Simulation summary

crystal	symmetry	theory	rigidity modulus [GPa]	E [GPa]
La₃NiIr₂	#62	r2SCAN meta-GGA	17	46